formula; symmetry; case; theory; remark; result
(110)-oriented GeO2 surface; No. 20; thickness t = 13.2 Å; PBE; -; electron affinity 6.2 eV
GeSi5N8; No. 6; -; r2SCAN; -; "a-axis length 7.659 Å; unit-cell parameter b 2.934 Å; c-axis lattice parameter 7.684 Å; β angle of the conventional unit cell 119.8 deg"
Si3C; No. 160; -; Tersoff (force field); -; cell volume per atom 14 A^3/atom
TiHfPb2O6; No. 99; -; LDA; -; "theoretical largest eigenvalue gap in the neighborhood of the Fermi level 2.341 eV; theoretical HOMO-LUMO gap 2.341 eV"
ZrHfC2; No. 166; substitutional titanium impurity at the hafnium site (Ti_Hf), 1/7 substitution; PBE; -; substitution energy E_sub 0.6 eV
SnGeSi2O8; No. 1; -; PBE+D3(BJ); -; formation energy per atom -2.1 eV/atom
Ga5InTe6; No. 8; -; PBE+D3(BJ); -; harmonic average of the effective mass of holes over crystal directions 0.263 m_e
GaInPAs; No. 156; substitutional cadmium impurity at the indium site (Cd_In) (next to 3 As and 1 P), 1/8 substitution; PBEsol; -; "a-axis length 4.039 Å; c-axis lattice parameter 13.52 Å; average distance from the impurity site to the 4 nearest atoms 2.554 Å; change in average atomic volume -0.595 %"
Cu2Na2TeO6; No. 12; substitutional vanadium impurity at the tellurium site, 1/4 substitution; r2SCAN; -; "theoretical largest eigenvalue gap in the neighborhood of the Fermi level 0.449 eV; theoretical HOMO-LUMO gap 0.449 eV"
(010)-oriented NiCoGe2 surface; No. 31; thickness t = 15.8 Å; CHGNet 0.3.0 (machine-learned potential); -; surface energy 1.3 J/m²
WSSe; No. 187; neutral selenium vacancy (V_Se), 24 atoms per supercell, pure elements as reference; PBEsol; doubtful: it includes the strain energy of another functional's geometry; defect formation enthalpy ΔH_f 2.7 eV
SnGe3Se4; P21/m; sheet, 2 layers; rev-vdW-DF2; -; ionization potential (IP) 4.8 eV